Calculated properties

## TlCs$_2$Br$_5$(100) surface (#62), terminated by half a plane of Cs over Cs, 3 Br, 3 Br, half a plane of Cs and Tl, from the bulk band edges
r²SCAN+rVV10 results
ionization energy: 4.78 eV

## CdAg$_2$SiSe$_3$S (#8), Al$_{Si}$ defect, in the growth that favours it most
r²SCAN+rVV10 with HSE06 band edges results
charge-state 0 formation energy (E$_F$ at the VB maximum): 0.80 eV
charge-state -1 formation energy (E$_F$ at the VB maximum): 0.91 eV

## Sr$_6$PtC$_2$N$_7$(110) surface (#18), terminated by Sr over N, Sr, N and 2 N, from the bulk band edges
HSE06 results
ionization energy: 2.54 eV

## CuIn$_{0.375}$B$_{0.625}$S$_2$ (#122), randomly mixed alloy
r2SCAN results
mean first-shell distance R for In–S pairs: 2.44 Å
mean first-shell distance R for B–S pairs: 1.98 Å

## Cs(C$_2$HO$_4$)(C$_2$H$_2$O$_4$)·2H$_2$O(10$\bar{1}$) surface (#2), terminated by O over 2 H, from the bulk band edges
r²SCAN+rVV10 results
conduction band minimum below the vacuum level: 3.08 eV

## CaBa$_2$O$_2$F$_2$(103) surface (#139), terminated by half a plane of O over F, from the bulk band edges
HSE06 results
conduction band minimum below the vacuum level: 0.32 eV

## α-quartz germanium(IV) oxide (#152), V$_{Ge}$-V$_{O}$ associate
HSE06 results
remark: v_Ge–v_O can rearrange into a lower defect; shallow levels aren't counted
most positive stable charge state: 1 e

## Ba3SrSb2O9 (P-1), W on Sb's site, site 2i at 0.31 0.65 0.34
r²SCAN with HSE06 band edges results
number of unpaired electrons per defect of charge +1: 0.00
number of unpaired electrons per defect of charge 0: 1
number of unpaired electrons per defect of charge -1: 0.00